Calculated properties

alpha-quartz silicon dioxide in P3_221, trigonal, pressurized to 4 GPa by PBEsol → a 4.766 Å, c 5.303 Å, density ρ 2.869 g cm⁻³, mean nearest-neighbour distance 1.612 Å, shortest Si nearest-neighbour distance 1.612 Å, distance from Si to its farthest first-shell neighbor 1.619 Å [observed: SiO2 (alpha quartz, P3121) at ambient pressure: a = 4.913, c = 5.405 Å (298 K, X-ray powder diffraction); SiO2 (α-quartz (low quartz), P3121) at ambient pressure: density 2.65 g/cm³]
AlCSiTa in R3m, rhombohedral by PET-OMAD-S (machine-learned potential) → G_Hill 83.87 GPa, polycrystalline Young's modulus (Hill) 215.3 GPa, elastic stiffness constant C11 278.1 GPa, elastic stiffness constant C12 117.3 GPa, elastic stiffness constant C13 96.31 GPa, elastic stiffness constant C33 316.3 GPa